DFT results

formula & symmetry & case & theory & remark & result \\
\hline
ordered Sc0.5Al0.5N & Pmmm, no. 47 & - & PET-OMAD-S (machine-learned potential) & - & bulk modulus B_0 222 GPa \\
MgLaNi2P2 & P-3m1, no. 164 & (11-20) biaxial strain, ε = -0.5% & GGA-PBEsol & without LO-TO splitting & maximum zone-center phonon frequency (no LO-TO splitting) 334 1/cm \\